Simulation summary

TiZn (space group Pmma) by r2SCAN -> Curie-Weiss temperature θCW 353 K